C4 Hf1 Nb3 [P$\bar{3}$m1] was studied in r2SCAN, where its spin polarisation of the current, negative for the minority spin equals 0.00 %, its lowest plasma frequency of any direction equals 3.47 eV, its highest plasma frequency of any direction equals 3.69 eV, its resistivity times mean free path equals 14.6 10⁻¹⁶ Ω m², its resistivity times mean free path, along the best axis equals 13.1 10⁻¹⁶ Ω m² and its resistivity times mean free path, along the worst axis equals 15.5 10⁻¹⁶ Ω m². Within r2SCAN+rVV10, Pd3Se4 [C2/m] is found to have a spin polarisation of the current, negative for the minority spin of 0.00 %, a root-mean-square Fermi velocity of 4.84 10⁵ m/s, a lowest plasma frequency of any direction of 2.89 eV, a resistivity times mean free path of 20.6 10⁻¹⁶ Ω m², a resistivity times mean free path, along the best axis of 15.4 10⁻¹⁶ Ω m² and a resistivity times mean free path, along the worst axis of 28.5 10⁻¹⁶ Ω m². Cu3Ge [I4/mmm] was studied in r2SCAN, where its spin polarisation of the current, negative for the minority spin equals 0.00 %, its lowest plasma frequency of any direction equals 6.27 eV, its highest plasma frequency of any direction equals 7.44 eV, its resistivity times mean free path equals 9.7 10⁻¹⁶ Ω m², its resistivity times mean free path, along the best axis equals 9.0 10⁻¹⁶ Ω m² and its resistivity times mean free path, along the worst axis equals 11.4 10⁻¹⁶ Ω m². L12 Cu$_3$Zn was studied in r2SCAN, where its spin polarisation of the current, negative for the minority spin equals 0.00 %, its lowest plasma frequency of any direction equals 9.14 eV, its highest plasma frequency of any direction equals 9.14 eV, its resistivity times mean free path equals 7.0 10⁻¹⁶ Ω m², its resistivity times mean free path, along the best axis equals 7.0 10⁻¹⁶ Ω m² and its resistivity times mean free path, along the worst axis equals 7.0 10⁻¹⁶ Ω m².